Formula & Symmetry & Method & Volume [A^3/atom] \\
\hline
InGaAl2N4 & P3m1 & PET-OMat-S (machine-learned potential) & 12.2 \\
Zr3PtSi4 & Pm & SevenNet-0 (machine-learned potential) & 17.4 \\
TiMo3CN3 & P3m1 & SevenNet-0 (machine-learned potential) & 10.3 \\
SrNi2AuGa & P4/nmm & DFT (PBE) & 18.8 \\